Formula	Space group	Functional	Result
orthorhombic BiFeO4	Cmmm	r2SCAN+U	mean Bader charge (Bi) 2.62 e; mean Bader charge (Fe) 1.99 e; mean Bader charge (O) -1.15 e
Ti2V4Al3	C2/m	DFT-r2SCAN	mean Bader charge (Ti) 0.82 e; mean Bader charge (V) 0.01 e; mean Bader charge (Al) -0.55 e
orthorhombic P10Zn7	Fdd2	DFT-r2SCAN	mean Bader charge (Zn) 0.66 e; mean Bader charge (P) -0.47 e
tetragonal Cl2F5Tl3Zn2	I4/mmm	r2SCAN+rVV10	mean Bader charge (Tl) 0.82 e; mean Bader charge (Zn) 1.45 e; mean Bader charge (Cl) -0.67 e; mean Bader charge (F) -0.80 e
hexagonal Al3PtSc3Sn2	P-62m	DFT-r2SCAN	mean Bader charge (Sc) 1.49 e; mean Bader charge (Pt) -4.07 e; mean Bader charge (Al) 1.36 e; mean Bader charge (Sn) -2.25 e
Hf6Fe5Co	Immm	DFT-r2SCAN	mean Bader charge (Hf) 1.29 e; mean Bader charge (Fe) -1.30 e; mean Bader charge (Co) -1.26 e
rhombohedral Br8GeIn3Tl3	R-3m	r2SCAN+rVV10	mean Bader charge (Tl) 0.67 e; mean Bader charge (In) 0.73 e; mean Bader charge (Ge) 1.02 e; mean Bader charge (Br) -0.65 e
Ta3Ga	Cmcm	DFT-r2SCAN	mean Bader charge (Ta) 0.26 e; mean Bader charge (Ga) -0.79 e